DFT results

r2SCAN+rVV10 run on α-quartz SiO2(10-10) with 7.6 vicinal silanols per nm², after adsorbing 4.6 HF per nm², 1.31 nm² cell (remark: from a provisional projection) finished: mean ICOHP of the intact back bonds to O before the modification (surface Si bonded to 1 F of the added atoms) = -9.04 eV, mean ICOHP of the intact back bonds to O after the modification (surface Si bonded to 1 F of the added atoms) = -9.22 eV